DFT results

Q: What does r2SCAN shifted to the HSE06 gap give for InTa₃O₉ (P2₁/m)?
A: The direct absorption onset at α = 1 μm⁻¹ is 4.85 eV, the theoretical absorption onset energy minus bandgap is 0.35 eV, the direct absorption onset at α = 10 μm⁻¹ is 5.07 eV, the linear absorption coefficient (direct transitions, 589 nm) is 0.00 per μm and the ideal PCE at 0.5 μm absorber thickness (direct transitions only) is 0.0 %.

Task: estimate the r2SCAN+rVV10 result for PtAsBr (P42/mmc).
Answer: ωp 2.25 eV, rms electron group velocity at EF 5.53 ×10⁵ m/s, interconnect figure of merit ρλ 63.7 ×10⁻¹⁶ Ω m², ħω_p,min 0.50 eV, Drude plasma energy (maximum over directions) 3.83 eV and electrical resistivity times electron mean free path (ρ·λ) for transport along the best axis 23.0 ×10⁻¹⁶ Ω m²